Calculated properties

With GGA-PBEsol, we obtain for a C-for-N substitution (site 2 of 2) in AsGa2N (#156) (1 out of 8) a calculated HOMO-LUMO gap of 0.000 eV.